DFT results

According to DFT-r2SCAN, Ge6SSe2Te3 (space group C2/m) has a cell volume per atom of 24 A^3/atom.
At the HSE06+D3 level, InGa2TeSe2 (space group P3m1) (+2% biaxial strain in the (0001) plane) shows a calculated energy band gap of 0.6 eV.